| Crystal | Space group | Functional | Result |
|---|---|---|---|
| orthorhombic PtSi | Pnma | PBE | density of states within about 0.4 eV of the Fermi level 0.263 states/eV per atom |
| NiSnAs2 | R3m | LDA | density of states within about 0.2 eV of the Fermi level 0.630 states/eV per atom; mean Fermi velocity 5.101 10⁵ m/s |